First-principles data

LaPdAgSn2 (space group I-4m2) was studied in DFT-r2SCAN, where its mean interband ε″ (800–2500 nm) equals 18.
Ga5Sc5Zn2 (space group Immm) was studied in DFT-r2SCAN, where its mean interband ε″ (800–2500 nm) equals 31.
C3Si3Ta2V4 (space group C2/c) was studied in DFT-r2SCAN, where its mean interband ε″ (800–2500 nm) equals 42.
Within DFT-r2SCAN, Ga2PaRu3 (space group P-3m1) is found to have a mean interband ε″ (800–2500 nm) of 23.
Within DFT-r2SCAN, La2NiSn2 (space group C2/m) is found to have a mean interband ε″ (800–2500 nm) of 26.
GaGe2Nb5 (space group I4/mcm) was studied in DFT-r2SCAN, where its mean interband ε″ (800–2500 nm) equals 40.
Within DFT-r2SCAN, AgRh4Zn5 (space group P4/mmm) is found to have a mean interband ε″ (800–2500 nm) of 24.
Al3Ge3Hf2 (space group P-4m2) was studied in DFT-r2SCAN, where its mean interband ε″ (800–2500 nm) equals 48.
HfRuSn (space group P-62m) was studied in DFT-r2SCAN, where its mean interband ε″ (800–2500 nm) equals 13.
Within DFT-r2SCAN, Ga3RuSc3Si2 (space group P-62m) is found to have a mean interband ε″ (800–2500 nm) of 22.
Mo3Sc2Si4 (space group P21/c) was studied in DFT-r2SCAN, where its mean interband ε″ (800–2500 nm) equals 35.
Within r2SCAN+rVV10, Ba3Pt2Zn2As4 (space group P-3m1) is found to have a mean interband ε″ (800–2500 nm) of 6.7.
Al2Nb2Ta (space group P4/mbm) was studied in DFT-r2SCAN, where its mean interband ε″ (800–2500 nm) equals 32.
Within DFT-r2SCAN, MgNb2Ru3 (space group P4/mmm) is found to have a mean interband ε″ (800–2500 nm) of 34.
ordered Hf0.25Ti0.75 (space group Pmmn) was studied in DFT-r2SCAN, where its mean interband ε″ (800–2500 nm) equals 40.
Pt3AlB (space group R-3c) was studied in DFT-r2SCAN, where its mean interband ε″ (800–2500 nm) equals 12.
Within DFT-r2SCAN, ScPd14Te (space group P4/mmm) is found to have a mean interband ε″ (800–2500 nm) of 56.
Within DFT-r2SCAN, B4NbTa2Ti (space group Pmm2) is found to have a mean interband ε″ (800–2500 nm) of 31.
Within DFT-r2SCAN, Al3Cu2Hf2NiSc (space group Amm2) is found to have a mean interband ε″ (800–2500 nm) of 35.
AuRhTaTi (space group P4mm) was studied in DFT-r2SCAN, where its mean interband ε″ (800–2500 nm) equals 40.
Hf4AlC2N (space group P63/mmc) was studied in DFT-r2SCAN, where its mean interband ε″ (800–2500 nm) equals 20.
Sc6Si2AsSe3 (space group C2/m) was studied in DFT-r2SCAN, where its mean interband ε″ (800–2500 nm) equals 8.8.
Within DFT-r2SCAN, AlGeSrZn2 (space group Imm2) is found to have a mean interband ε″ (800–2500 nm) of 14.
Ni3S2 (space group R32) was studied in DFT-r2SCAN, where its mean interband ε″ (800–2500 nm) equals 46.
PdSeY2 (space group Cmcm) was studied in DFT-r2SCAN, where its mean interband ε″ (800–2500 nm) equals 23.
Within DFT-r2SCAN, Si4Ta3Y2 (space group P21/c) is found to have a mean interband ε″ (800–2500 nm) of 30.
Within DFT-r2SCAN, Sc3NbPd12 (space group P4/mmm) is found to have a mean interband ε″ (800–2500 nm) of 18.
Within DFT-r2SCAN, AuGaNb (space group P21/m) is found to have a mean interband ε″ (800–2500 nm) of 24.
IrMnRh2 (space group I4/mmm) was studied in DFT-r2SCAN, where its mean interband ε″ (800–2500 nm) equals 72.
CeCoGa (space group C2/m) was studied in DFT-r2SCAN, where its mean interband ε″ (800–2500 nm) equals 31.
AlCu3 (space group P4/mmm) was studied in DFT-r2SCAN, where its mean interband ε″ (800–2500 nm) equals 3.3.
Within DFT-r2SCAN, CuLa2Si2Zn (space group P-6m2) is found to have a mean interband ε″ (800–2500 nm) of 18.